DFT results

| formula | system | functional | remark | result |
|---|---|---|---|---|
| amorphous SiO2 film surface with an areal OH density of 4.1/nm² | reaction O-H* + Ru(tmm)(CO)3 → O-Ru(CO)3(tmm·H)* (Ru(tmm)(CO)3 = tricarbonyl(trimethylenemethane)ruthenium) at a full inhibitor layer of phenylphosphonic acid (bound by PhPO3H2 + OH* → PC6H6O3* + H2O; 3.4 per nm²), less one molecule per cell,, 1.45 nm² cell, gas at 10 Pa | transition-state theory on HSE06-D3(BJ)//r²SCAN+rVV10 | not checked against measurements; one patch of a glass that a learned potential made; the product can fall back, so it assumes a further step that takes 1 s; the slab has a lower form; with estimated vibrations | log10(r_net / s⁻¹) per site at 150 °C, competing reactions neglected -16.1; log10(r_net / s⁻¹) per site at 250 °C, competing reactions neglected -15.7; log10(r_net / s⁻¹) per site at 350 °C, competing reactions neglected -15.5 |
| amorphous HfO2 film surface with an areal OH density of 6.7/nm² | reaction [C4H9S]* + HfCp(OMe)3 → OMe* + [C4H9S]Hf(C5H5)(OMe)2 (HfCp(OMe)3 = (cyclopentadienyl)trimethoxohafnium) at a full inhibitor layer of butanethiol (bound by BuSH + OH* → C4H9S* + H2O; 3.3 per nm²), less one molecule per cell,, 1.19 nm² cell, gas at 10 Pa | transition-state theory on r²SCAN+rVV10 | not checked against measurements; no saddle was found; one patch of a glass that a learned potential made; the products lie above the transition state; with estimated vibrations | log10(r_net / s⁻¹) per site at 150 °C, competing reactions neglected -10.9; log10(r_net / s⁻¹) per site at 250 °C, competing reactions neglected -7.4; log10(r_net / s⁻¹) per site at 350 °C, competing reactions neglected -5.6 |
| bare Cu(111) | reaction SiH2(NEt2)2 → C8H21N2Si* + H* (by C-H scission; SiH2(NEt2)2 = bis(diethylamino)silane) at a full inhibitor layer of aniline (bound by aniline → C6H6N* + ½ H2; 5.4 per nm²), less one molecule per cell,, 1.48 nm² cell, gas at 10 Pa | transition-state theory on rev-vdW-DF2//r²SCAN+rVV10 | not checked against measurements; assumes that the H is carried off; with estimated vibrations | log10(r_net / s⁻¹) per site at 150 °C, competing reactions neglected -23.6; log10(r_net / s⁻¹) per site at 250 °C, competing reactions neglected -19.6; log10(r_net / s⁻¹) per site at 350 °C, competing reactions neglected -16.9 |
| clean Ru(0001) | reaction Ru(EtCp)2 → C14H17Ru* + H* (by C-H scission; Ru(EtCp)2 = bis(ethylcyclopentadienyl)ruthenium) at a full inhibitor layer of phenylphosphonic acid (bound by PhPO3H2 → PC6H6O3* + ½ H2; 1.9 per nm²), less one molecule per cell,, 1.57 nm² cell, gas at 10 Pa | transition-state theory on rev-vdW-DF2//r²SCAN+rVV10 | not checked against measurements; with estimated vibrations | log10(r_net / s⁻¹) per site at 150 °C, competing reactions neglected 4.2; log10(r_net / s⁻¹) per site at 250 °C, competing reactions neglected 4.1; log10(r_net / s⁻¹) per site at 350 °C, competing reactions neglected 4.1 |
| amorphous MoO3 surface bearing 4.1 OH groups per square nanometer, a model of the native oxide on Mo metal | reaction O-[C4H12NSi]* + MoO2Cl2 → O-MoO2Cl* + [C4H12NSi]Cl at a full inhibitor layer of bis(dimethylamino)dimethylsilane (bound by SiMe2(NMe2)2 + H* → SiC4H12N* + C2H7N; 2.0 per nm²), less one molecule per cell,, 1.46 nm² cell, gas at 10 Pa | transition-state theory on optB88-vdW//r²SCAN+rVV10 | not checked against measurements; one patch of a glass that a learned potential made; with estimated vibrations | log10(r_net / s⁻¹) per site at 250 °C, competing reactions neglected -7.1; log10(r_net / s⁻¹) per site at 400 °C, competing reactions neglected -5.6; log10(r_net / s⁻¹) per site at 550 °C, competing reactions neglected -4.7 |
| amorphous Si3N4 with 4.3 NH2 and 4.3 NH per nm² | reaction N-H* + Ru(EtCp)(NC4H4) → N-Ru(EtCp)* + pyrrole (Ru(EtCp)(NC4H4) = (ethylcyclopentadienyl)(pyrrolyl)ruthenium), 1.16 nm² cell, gas at 10 Pa | transition-state theory on HSE06-D3(BJ)//r²SCAN+rVV10 | r2SCAN+rVV10 missed its lab check on sticking probabilities; an upper limit; its edge-sharing tetrahedra may be unusually reactive; one patch of a glass that a learned potential made; the slab has a lower form | log10(r_net / s⁻¹) per site at 150 °C, competing reactions neglected -4.9; log10(r_net / s⁻¹) per site at 250 °C, competing reactions neglected -4.3; log10(r_net / s⁻¹) per site at 350 °C, competing reactions neglected -3.8; log10(r_net / s⁻¹) per site at 450 °C, competing reactions neglected -3.5 |
| disordered RuO2 layer on Ru(0001), with 3.8 OH per nm² (a model of ruthenium's native oxide) | reaction [C4H9S]* + HfCl4 → Cl* + [C4H9S]HfCl3 at a full inhibitor layer of butanethiol (bound by BuSH + OH* → C4H9S* + H2O; 3.8 per nm²), 1.57 nm² cell, gas at 10 Pa | transition-state theory on r²SCAN+rVV10 | not checked against measurements; from a constrained structure, not a true saddle; its electronic state is in doubt; one patch of a glass that a learned potential made; the separated products may be too high; with estimated vibrations | log10(r_net / s⁻¹) per site at 150 °C, competing reactions neglected -11.2; log10(r_net / s⁻¹) per site at 250 °C, competing reactions neglected -6.8; log10(r_net / s⁻¹) per site at 350 °C, competing reactions neglected -4.7 |
| clean TiN(100) surface | reaction C4H11O3Si* + H2 → Si(nBu)(OH)3 + H* at a full inhibitor layer of butyltrihydroxysilane (bound by Si(nBu)(OH)3 → SiC4H11O3* + ½ H2; 5.6 per nm²), 1.78 nm² cell, gas at 10 Pa | transition-state theory on rev-vdW-DF2//r²SCAN+rVV10 | r2SCAN+rVV10 missed its lab check on layers' densities and losses; a higher saddle may lie on the way | log10(r_net / s⁻¹) per site at 150 °C, competing reactions neglected -31.7; log10(r_net / s⁻¹) per site at 250 °C, competing reactions neglected -25.0; log10(r_net / s⁻¹) per site at 350 °C, competing reactions neglected -20.5; log10(r_net / s⁻¹) per site at 450 °C, competing reactions neglected -17.2 |
| Si(110), with one H on each top Si atom | reaction Si-H* + Ge2H6 → Si-GeH3* + GeH4, 1.25 nm² cell, gas at 10 Pa | transition-state theory on optB88-vdW//r²SCAN+rVV10 | r2SCAN+rVV10 missed its lab check on sticking probabilities; a lower path may exist; an upper limit; with estimated vibrations | log10(r_net / s⁻¹) per site at 150 °C, competing reactions neglected -22.7; log10(r_net / s⁻¹) per site at 250 °C, competing reactions neglected -18.3; log10(r_net / s⁻¹) per site at 350 °C, competing reactions neglected -15.2; log10(r_net / s⁻¹) per site at 450 °C, competing reactions neglected -12.9 |
| bare Mo(110) | reaction [O]* + Mo(CO)6 → [O]Mo(CO)5* + CO at a full inhibitor layer of acetic acid (bound by AcOH → C2H3O* + O* + ½ H2; 3.9 per nm²), 1.54 nm² cell, gas at 10 Pa | transition-state theory on r²SCAN+rVV10 | not checked against measurements; from a constrained structure, not a true saddle; the top may be a constrained point on the way into the layer; with estimated vibrations | log10(r_net / s⁻¹) per site at 150 °C, competing reactions neglected -7.7; log10(r_net / s⁻¹) per site at 250 °C, competing reactions neglected -6.9; log10(r_net / s⁻¹) per site at 350 °C, competing reactions neglected -6.4 |
| a-Si2N2O (NH2: 1.7 nm⁻², OH: 3.4 nm⁻², NH: 3.4 nm⁻²) | reaction O-H* + Hf(MeCp)2Me(OMe) → O-Hf(MeCp)2(OMe)* + CH4 (Hf(MeCp)2Me(OMe) = methoxo(methyl)bis(methylcyclopentadienyl)hafnium), 1.18 nm² cell, gas at 10 Pa | transition-state theory on ωB97M-V//r²SCAN+rVV10 | r2SCAN+rVV10 missed its lab check on sticking probabilities; its edge-sharing tetrahedra may be unusually reactive; one patch of a glass that a learned potential made; the slab has a lower form; with estimated vibrations | log10(r_net / s⁻¹) per site at 150 °C, competing reactions neglected -1.7; log10(r_net / s⁻¹) per site at 250 °C, competing reactions neglected -2.2; log10(r_net / s⁻¹) per site at 350 °C, competing reactions neglected -2.6; log10(r_net / s⁻¹) per site at 450 °C, competing reactions neglected -2.8 |
| Mo(C6H6)* on a-TiO2 (4.1 OH/nm², formed via Mo(C6H6)2 → Mo(C6H6)* + C6H6) | reaction Mo(C6H6)* + H2 → Mo(H2)* + C6H6 (with the co-reactant's H-H bond parted), 1.46 nm² cell, gas at 10 Pa | transition-state theory on rev-vdW-DF2//r²SCAN+rVV10 | not checked against measurements; a lower path may exist; a spin crossing wasn't calculated; one patch of a glass that a learned potential made; the adsorbed product is no minimum; the precursor's own reaction is doubtful | log10(r_net / s⁻¹) per site at 150 °C, competing reactions neglected -7.7; log10(r_net / s⁻¹) per site at 250 °C, competing reactions neglected -4.8; log10(r_net / s⁻¹) per site at 350 °C, competing reactions neglected -3.0; log10(r_net / s⁻¹) per site at 450 °C, competing reactions neglected -2.0 |
| (110)-oriented W with a (2×1) superstructure of O in threefold hollows (one O per two surface W atoms) | reaction [C6H6N]* + HfCl4 → Cl* + [C6H6N]HfCl3 at a full inhibitor layer of aniline (bound by aniline → C6H6N* + ½ H2; 3.5 per nm²), 1.70 nm² cell, gas at 10 Pa | transition-state theory on optB88-vdW//r²SCAN+rVV10 | not checked against measurements; from a constrained structure, not a true saddle; the top may be a constrained point on the way into the layer; with estimated vibrations | log10(r_net / s⁻¹) per site at 150 °C, competing reactions neglected -13.8; log10(r_net / s⁻¹) per site at 250 °C, competing reactions neglected -11.2; log10(r_net / s⁻¹) per site at 350 °C, competing reactions neglected -9.4 |
| rutile SnO2(110), hydroxylated (terminal OH: 4.7 nm⁻², bridging OH: 4.7 nm⁻²) | reaction C3H9OSi* + H* → C3H10OSi at a full inhibitor layer of (dimethylamino)trimethylsilane (bound by SiMe3(NMe2) + H* → SiC3H9* + C2H7N; 2.3 per nm²), 1.29 nm² cell | transition-state theory on ωB97M-V//r²SCAN+rVV10 | r2SCAN+rVV10 missed its lab check on layers' densities and losses; no saddle was found; sensitive to the slab's thickness | log10(r_net / s⁻¹) per site at 150 °C, competing reactions neglected -10.9; log10(r_net / s⁻¹) per site at 250 °C, competing reactions neglected -5.2; log10(r_net / s⁻¹) per site at 350 °C, competing reactions neglected -1.4; log10(r_net / s⁻¹) per site at 450 °C, competing reactions neglected 1.4 |
| clean Co(0001) | reaction MoO2Cl2 → MoOCl2* + O* at a full inhibitor layer of butylphosphonic acid (bound by BuPO3H2 → PC4H10O3* + ½ H2; 5.4 per nm²), 1.47 nm² cell, gas at 10 Pa | transition-state theory on r²SCAN+rVV10 | not checked against measurements; a higher saddle may lie on the way; an unconfirmed saddle; the inhibitors move aside, over an unknown barrier; the product can fall back, so it assumes a further step that takes 1 s; the top may be a constrained point on the way into the layer; with estimated vibrations | log10(r_net / s⁻¹) per site at 250 °C, competing reactions neglected -23.4; log10(r_net / s⁻¹) per site at 400 °C, competing reactions neglected -18.6; log10(r_net / s⁻¹) per site at 550 °C, competing reactions neglected -17.4 |
| amorphous Al2O3 film surface with an areal OH density of 7.2/nm² | reaction MoCl5 → MoCl4* + Cl* at a full inhibitor layer of (dimethylamino)dimethyl(3,3,3-trifluoropropyl)silane (bound by SiMe2(C2H4CF3)(NMe2) + H* → SiC5H10F3* + C2H7N; 1.8 per nm²), 1.11 nm² cell, gas at 10 Pa | transition-state theory on HSE06-D3(BJ)//r²SCAN+rVV10 | not checked against measurements; a product has no bond to the surface, and might desorb; a surface atom is drawn up, over an unknown barrier; an unconfirmed saddle; one patch of a glass that a learned potential made; other bonds change too; the product can fall back, so it assumes a further step that takes 1 s; the slab has a lower form; with estimated vibrations | log10(r_net / s⁻¹) per site at 250 °C, competing reactions neglected -3.1; log10(r_net / s⁻¹) per site at 400 °C, competing reactions neglected -3.0; log10(r_net / s⁻¹) per site at 550 °C, competing reactions neglected -3.9 |
| fully H-covered 4H-SiC(0001) with one adatom on each top Si site | reaction RuO4 → RuO3(H)* + O(H)* (in which its Ru-O bond parts, with what it took from the surface in brackets), 0.98 nm² cell, gas at 10 Pa | transition-state theory on optB88-vdW//r²SCAN+rVV10 | r2SCAN+rVV10 missed its lab check on sticking probabilities; a structure isn't fully relaxed; on the hexagonally stacked one of this polytype's two terraces | log10(r_net / s⁻¹) per site at 150 °C, competing reactions neglected -8.5; log10(r_net / s⁻¹) per site at 250 °C, competing reactions neglected -4.6; log10(r_net / s⁻¹) per site at 350 °C, competing reactions neglected -1.9; log10(r_net / s⁻¹) per site at 450 °C, competing reactions neglected -0.3 |
| bare Pt(111) | reaction HfCl4 → HfCl3* + Cl* at a full inhibitor layer of pyridine (bound by pyridine → C5H4N* + ½ H2; 4.2 per nm²), 1.67 nm² cell, gas at 10 Pa | transition-state theory on rev-vdW-DF2//r²SCAN+rVV10 | not checked against measurements; the inhibitors move aside, over an unknown barrier; the product can fall back, so it assumes a further step that takes 1 s; with estimated vibrations | log10(r_net / s⁻¹) per site at 150 °C, competing reactions neglected -29.5; log10(r_net / s⁻¹) per site at 250 °C, competing reactions neglected -26.2; log10(r_net / s⁻¹) per site at 350 °C, competing reactions neglected -24.0 |
| bare C54-phase TiSi2(001) | reaction [C4H9S]* + Hf(NMe2)4 → NMe2* + [C4H9S]Hf(NMe2)3 (Hf(NMe2)4 = tetrakis(dimethylamido)hafnium) at a full inhibitor layer of butanethiol (bound by BuSH → C4H9S* + H*; 5.1 per nm²), less one molecule per cell,, 1.57 nm² cell, gas at 10 Pa | transition-state theory on r²SCAN+rVV10 | not checked against measurements; from a constrained structure, not a true saddle; the slab has a lower form; the true top may be higher; with estimated vibrations | log10(r_net / s⁻¹) per site at 150 °C, competing reactions neglected -23.5; log10(r_net / s⁻¹) per site at 250 °C, competing reactions neglected -20.4; log10(r_net / s⁻¹) per site at 350 °C, competing reactions neglected -18.3 |
| wurtzite CoO(0001) with 5.7 bridging OH per nm² (a model of cobalt's native oxide) | reaction [C4H9O3P]H* + HfCl4 → [C4H9O3P]HfCl3* + HCl at a full inhibitor layer of butylphosphonic acid (bound by BuPO3H2 → PC4H10O3* + H*; 2.8 per nm²), 1.40 nm² cell, gas at 10 Pa | transition-state theory on rev-vdW-DF2//r²SCAN+rVV10 | not checked against measurements; a chelated product may be lower; from a constrained structure, not a true saddle; the rate leaves out the wait in a deeper state, so may be far too fast; the top is only an upper limit; the top may be a constrained point on the way into the layer; this method nearly closes the oxide's gap; with estimated vibrations | log10(r_net / s⁻¹) per site at 250 °C, competing reactions neglected 3.4; log10(r_net / s⁻¹) per site at 350 °C, competing reactions neglected 2.7 |
| Ge(100)-(2×1) with two H per dimer, one on each dimer atom | reaction Ge-H* + Ru(EtCp)2 → Ge-Ru(EtCp)* + EtCpH (Ru(EtCp)2 = bis(ethylcyclopentadienyl)ruthenium), 1.28 nm² cell, gas at 10 Pa | transition-state theory on r²SCAN+rVV10 | this method missed its lab check on sticking probabilities; a lower path may exist; with estimated vibrations | log10(r_net / s⁻¹) per site at 150 °C, competing reactions neglected -18.7; log10(r_net / s⁻¹) per site at 250 °C, competing reactions neglected -14.3; log10(r_net / s⁻¹) per site at 350 °C, competing reactions neglected -11.3; log10(r_net / s⁻¹) per site at 450 °C, competing reactions neglected -9.1 |